First-principles data

FeLa<sub>2</sub>B<sub>10</sub> (Pbam)
functional: r²SCAN
nearest neighbours (B–B): 1.71 Å
nearest neighbours (Fe–B): 2.13 Å
nearest neighbours (La–B): 2.92 Å

SrCa5Zn6 (Cmmm)
functional: r²SCAN
nearest neighbours (Ca–Zn): 3.13 Å
nearest neighbours (Sr–Zn): 3.25 Å

RbMn(NO2)3 (R3)
functional: r²SCAN+U
nearest neighbours (N–O): 1.24 Å
nearest neighbours (Mn–O): 2.31 Å
nearest neighbours (Rb–O): 3.00 Å

AuPt<sub>3</sub>Sr<sub>2</sub>As<sub>4</sub> (P-4m2)
functional: r²SCAN
nearest neighbours (Pt–As): 2.48 Å
nearest neighbours (Au–As): 2.65 Å
nearest neighbours (Sr–As): 3.37 Å

Li<sub>4</sub>YbB<sub>2</sub>O<sub>6</sub> (Pnnm)
functional: r²SCAN
nearest neighbours (B–O): 1.38 Å
nearest neighbours (Li–O): 1.92 Å
nearest neighbours (Yb–O): 2.34 Å

SnAcCsS<sub>3</sub> (P2<sub>1</sub>/m)
functional: r²SCAN+rVV10
nearest neighbours (Sn–S): 2.51 Å
nearest neighbours (Ac–S): 2.94 Å
nearest neighbours (Cs–S): 3.53 Å

Pd<sub>5</sub>Ni<sub>3</sub> (P4/mmm)
functional: r²SCAN
nearest neighbours (Ni–Pd): 2.58 Å

Al<sub>4</sub>HfY (F-43m)
functional: r²SCAN
nearest neighbours (Al–Al): 2.69 Å
nearest neighbours (Hf–Al): 3.17 Å
nearest neighbours (Y–Al): 3.17 Å